DFT results

the reaction Ru(EtCp)(dmpd)* → Ru(dmpd)* + (EtCp)* on Ru(0001) precovered with 0.6 (EtCp) per nm² (1.59 nm² cell, dmpd: 2,4-dimethylpentadienyl) was studied in harmonic transition-state theory on optB88-vdW//rev-vdW-DF2 (remark: the same calculation in rev-vdW-DF2 missed its lab check on clean surfaces' barriers; any barrier to entering the layer is left out; DFT didn't follow the whole path; the saddle is mainly another motion than the bond's breaking; may be too fast, as any rise to the separated fragments isn't counted), where its base-10 logarithm of the reaction probability per incident gas molecule at 300 °C, if not blocked by the layer equals -2.1.
Within harmonic transition-state theory on RPBE//rev-vdW-DF2, the elementary step Ta(NH$_{2}$)(HF)(ad) → Ta(NH$_{2}$)(ad) + HF(ad) on ε-TaN(10$\bar{1}$1) terminated by N atoms (remark: freeing the products takes more than this barrier; a reactant or product has no intact minimum) is found to have a log10 k$_{fwd}$ (s⁻¹) at 200 °C of 11.4, a log10 k$_{fwd}$ (s⁻¹) at 300 °C of 11.7 and a log10 k$_{fwd}$ (s⁻¹) at 400 °C of 11.9.
Within hybrid DFT (HSE06), a vacancy of O next to a vacancy of O in HfSiO4 [I41/amd] (charge -3, spin 1/2, about C1 symmetry, nucleus: Si with 3 O at 1.71 to 1.75 Å, 2.66 Å from the atom with the most spin) (remark: the isotropic part lacks core polarization) is found to have a smallest-magnitude principal value of the ²⁹Si hyperfine tensor of 30.1 MHz, an intermediate-magnitude principal value of the ²⁹Si hyperfine tensor of 55.7 MHz and a largest-magnitude principal component of A(²⁹Si) of 61.4 MHz.
the bond scission of adsorbed SiClCH₃ that gives SiCH₃* and Cl* on copper (111) was studied in harmonic transition-state theory on rev-vdW-DF2 (remark: this method missed its lab check on barriers), where its log10 k$_{fwd}$ (s⁻¹) at 200 °C equals 9.4, its log10 k$_{fwd}$ (s⁻¹) at 300 °C equals 10.0, its log10 k$_{fwd}$ (s⁻¹) at 400 °C equals 10.3 and its log10 of the reverse rate constant in s⁻¹ at 300 °C, per site at unit coverages equals 9.6.
Within r²SCAN-D4//ωB97X-D3(BJ), the gas-phase dissociative ionization e⁻ + MoCp(CO)(NO) → Mo(CO)(NO) + Cp⁺ + 2 e⁻ (remark: not checked against measurements; the double hybrid and the other functionals disagree; a ground state's spin is unsure) is found to have a 0 K thermochemical limit for the reaction of 12.51 eV.
gaseous GaHBr (name: bromohydridogallium) was studied in binary-encounter-Bethe (BEB) theory on Hartree-Fock orbitals with an ωB97M-V threshold (remark: not checked against measurements), where its total electron impact ionisation cross-section at 10 eV equals 0.198 Å², its total electron impact ionisation cross-section at 12 eV equals 0.640 Å², its total electron impact ionisation cross-section at 15 eV equals 1.99 Å², its total electron impact ionisation cross-section at 20 eV equals 3.98 Å², its total electron impact ionisation cross-section at 30 eV equals 6.20 Å² and its total electron impact ionisation cross-section at 50 eV equals 7.63 Å².
trimethyl(pyrrolidino)silane adsorbed on α-cristobalite SiO2(101) with 4.9 single silanols per nm² (coverage 0.61 per nm², intact) was studied in r²SCAN+rVV10, where its shortest O-H···N hydrogen bond length, from surface H to acceptor N equals 1.52 Å, its largest change in Si–N bond distance upon adsorption equals 0.047 Å, its largest change in C–N bond distance upon adsorption equals 0.025 Å and its largest change in Si–C bond distance upon adsorption equals -0.011 Å.
antipolar ZrO$_{2}$ (orthorhombic, Pbca, No. 61) with cation-site occupancies of 12.5% Al and 6.25% Si and a compensating O-site vacancy fraction of 3.12% (zero pressure, one Zr$_{26}$Al$_{4}$Si$_{2}$O$_{62}$ SQS) was studied in DFT-PBEsol (remark: not checked against measurements; the polar phase is strongly distorted), where its energy relative to the polar o-phase (Pca2_1) equals -37.0 meV per formula unit.
Within HSE06 on r²SCAN geometries, an In atom (bonded to 6 O; 3.90 Å from the defect) at interstitial H (charge -1; as H on metal; nearest metals Zn at 1.7 Å, Zn at 1.8 Å, Zn at 1.9 Å, In at 3.3 Å and In at 3.3 Å) in In-Ga-Zn oxide (amorphous, 5:1:3 metal atomic ratio) (remark: such values missed their lab check, which had only other elements; a learned potential made the glass; usually not the lowest form at this charge) is found to have a QCC C_Q for In-115 of 176 MHz.
An inhibitor layer of ethanol (bound by EtOH + OH* → C2H5O* + H2O) on amorphous TiO2 with 4.1 OH per nm² (1.46 nm² cell) was studied in rev-vdW-DF2//r²SCAN+rVV10 (remark: r2SCAN+rVV10 missed its lab check on layers' densities and losses; one patch of a glass that a learned potential made; sensitive to the site), where its θ$_{sat}$, until sites run out or further molecules gain over 0.6 eV less than the first equals 4.1 molecules per nm².
Within r²SCAN with HSE06 band edges, a F-for-C substitution in B$_{4}$C [Cm, No. 8] (Wyckoff 2a site with 4 B neighbours, mean distance 1.56 Å, chemical potentials set to the elemental phases) (remark: not checked against measurements) is found to have a formation energy (E$_{F}$ = E$_{g}$/2) of 1.25 eV and a ground-state defect charge for E$_{F}$ − E$_{V}$ = E$_{g}$/2 of -1 e.
Within scalar-relativistic r²SCAN, an isolated pair of neutral Xe and Tl atoms (lowest electronic state found, the interaction energy over the bare nuclei's repulsion) (remark: not checked against measurements) is found to have a V(r)/[Z₁Z₂e²/(4πε₀r)] at a separation of 0.4 Å of 0.0586, a V(r)/[Z₁Z₂e²/(4πε₀r)] at a separation of 0.45 Å of 0.0463, a V(r)/[Z₁Z₂e²/(4πε₀r)] at a separation of 0.5 Å of 0.0375, a V(r)/[Z₁Z₂e²/(4πε₀r)] at a separation of 0.6 Å of 0.0253, a V(r)/[Z₁Z₂e²/(4πε₀r)] at a separation of 0.7 Å of 0.0172 and a V(r)/[Z₁Z₂e²/(4πε₀r)] at a separation of 0.8 Å of 0.0120.
The reaction Ru(dmbd)(CO)3 → C9H9O3Ru* + H* (by C-H scission; Ru(dmbd)(CO)3 = tricarbonyl(2,3-dimethylbutadiene)ruthenium) on clean (0001) facet of Co (0.84 nm² surface unit cell) was studied in optB88-vdW//r²SCAN+rVV10 (remark: not checked against measurements), where its ΔE$_{rxn}$ (separated reactants → adsorbed products) equals -2.35 eV.
A Zn atom (bonded to 4 O; 3.85 Å from the defect) at an O vacancy (charge +2; the missing O was bonded to 1 In and 2 Zn; nearest metals Zn at 2.6 Å, Zn at 2.7 Å, In at 3.1 Å, Zn at 3.5 Å and Ga at 3.6 Å) in a-InGaZnO$_{4}$ model prepared by cooling at 270 K/ps was studied in HSE06 on r²SCAN geometries (remark: such values missed their lab check; a learned potential made the glass; includes a lasting rearrangement of the glass), where its C_Q (e²qQ/h) of ⁶⁷Zn equals 24.4 MHz.
Within RPBE-D3//r²SCAN+rVV10, SiMe3(NMe2) adsorbed on Si0.5Ge0.5(100)-(2×1), with one H on each dimer atom (coverage 0.82 per nm², intact) (remark: not checked against measurements; one random arrangement of the alloy) is found to have an E$_{slab}$+ads − E$_{slab}$ − E$_{ads}$,free of -0.46 eV.
Within harmonic transition-state theory on rev-vdW-DF2, the reaction Al(dmap)I2* → Al(dmap)I* + I* on Al-terminated θ-CuAl2(001) (dmap: 1-dimethylamino-2-propoxide) (remark: this method missed its lab check on barriers) is found to have a log10 k$_{fwd}$ (s⁻¹) at 200 °C of 11.8, a log10 k$_{fwd}$ (s⁻¹) at 300 °C of 11.9, a log10 k$_{fwd}$ (s⁻¹) at 400 °C of 12.0, a log10 of the reverse rate constant in s⁻¹ at 300 °C, per site at unit coverages of 11.7 and a log10 of the reactive uptake coefficient per gas-surface collision at T = 300 °C of 0.0.
the aqueous cleavage of the Ge-H bond of GeH(GeH3)2-H (a cluster model of germanium) by F⁻ (no further explicit waters, etchant at 1 mol/L, direct path with no adduct) was studied in PBE0-D3(BJ)/SMD//B3LYP-D4 (remark: this method missed its lab check; no saddle was found, so a constrained structure stands in for it; in ωB97M-V/SMD it lies below a neighboring minimum, so is no barrier from that side; with so few waters the separated reactants lie too high, so the etchant seems too reactive), where its Gibbs free energy of the transition state (Ge–F formation, Ge–H cleavage) relative to the separated reactants at 25 °C equals 117.6 kJ/mol.
Within DFT (r2SCAN), a Zn atom (bonded to 5 O; 3.94 Å from the defect) at an O vacancy holding two H (charge +2; as one H on metal and a hydroxyl; the missing O was bonded to 2 In, 1 Ga and 1 Zn; nearest metals Ga at 1.7 Å, In at 2.2 Å, Zn at 2.6 Å, In at 2.7 Å and Ga at 3.7 Å) in amorphous In-Ga-Zn oxide (In:Ga:Zn = 1:3:2) (remark: such values missed their lab check; a learned potential made the glass) is found to have a C_Q (e²qQ/h) of ⁶⁷Zn of 10.3 MHz and an EFG tensor asymmetry of 0.69.
a free-standing (100) slab of tetragonal (P42/nmc) ZrO$_{2}$ with 8 cation layers (indexing cell 3.6 Å × 3.6 Å × 5.2 Å, NH$_{3}$ uptake of 1 per 37 Å² per side) was studied in r²SCAN+rVV10 (remark: not checked against measurements; it may have no barrier to the lower form; sensitive to the arrangement of H; only metastable), where its d_1,2 (cation layers numbered from the higher-E$_{vac}$ surface) equals 1.640 Å, its d_2,3 (cation layers numbered from the higher-E$_{vac}$ surface) equals 1.879 Å, its d_3,4 (cation layers numbered from the higher-E$_{vac}$ surface) equals 1.762 Å, its d_4,5 (cation layers numbered from the higher-E$_{vac}$ surface) equals 1.853 Å, its d_5,6 (cation layers numbered from the higher-E$_{vac}$ surface) equals 1.698 Å and its d_6,7 (cation layers numbered from the higher-E$_{vac}$ surface) equals 2.024 Å.
Slip by 1/6[11-2] on (111) in Al [Fm-3m] (beside an intrinsic fault, as in twinning) was studied in PBEsol on r²SCAN geometries (remark: not checked against measurements), where its unstable stacking energy measured from the perfect lattice, with relaxation only perpendicular to the slip plane equals 221 mJ/m² and its generalized stacking fault energy (GSFE) at the end of the slip path, referenced to the perfect crystal, relaxed only normal to the fault plane equals 118 mJ/m².
Si-doped antipolar orthorhombic Pbca ZrO$_{2}$ with 6.25% of the cation sites occupied by Si (Zr$_{30}$Si$_{2}$O$_{64}$ SQS supercell, one configuration, matched to the polar phase's (001) plane at +2% biaxial strain, own lowest-energy orientation) was studied in r²SCAN+rVV10, where its volume/cation equals 34.39 Å^3 and its (σ$_{xx}$ + σ$_{yy}$)/2 with z along the plane normal, tensile positive equals 7.3 GPa.
oxygen-deficient tetragonal ZrO$_{2}$ (P42/nmc), 1.56% of O sites vacant with no charge compensation (sharing the in-plane lattice of the polar phase's (001) film at +2% biaxial strain, in the orientation where its own energy is lowest, Zr$_{32}$O$_{63}$ computational cell) was studied in DFT (LDA) (remark: the same calculation in r2SCAN+rVV10 missed its lab check; the tetragonal cell is distorted, and is tetragonal only on average), where its direction-averaged clamped-strain static permittivity equals 18.2, its static permittivity normal to the film at fixed strain, with its fourfold axis in the film's plane equals 19.9, its smallest eigenvalue of the static ε$_{r}$ tensor at zero strain change equals 14.8, its intermediate principal static κ at fixed strain equals 19.6 and its largest eigenvalue of the static dielectric tensor at fixed strain equals 20.3.
the metal stack of fcc Rh(111), 2 atomic planes of hexagonal close-packed Ru(0001), and fcc Rh(111) (stack read upward, imposed strain up to 0.4%, close-packed rows along a common direction, upper lead aligned with the lower) was studied in DFT-PBEsol (remark: the same calculation in r2SCAN missed its lab check; an idealized interface), where its work of adhesion W$_{ad}$ at the Ru/upper Rh interface equals 5.54 J m⁻².
Within rev-vdW-DF2 on r²SCAN+rVV10 geometries, one Xe atom in FSG (SiOF) with 7 at.% F (modeled as Si$_{36}$F$_{8}$O$_{68}$) (diffusion bottleneck of a single cell, in an Si7O7 ring, centered 2.47 Å from the closest atom of the guest-free glass, closest contact d(Xe–O) = 2.94 Å) (remark: not checked against measurements; the glass is a bond-switching model) is found to have a percolation barrier for permeation through the glass, measured from the free gas of 1.40 eV and a diffusion barrier (highest point on the lowest-barrier path through the glass, relative to the lowest-energy site) of 1.68 eV.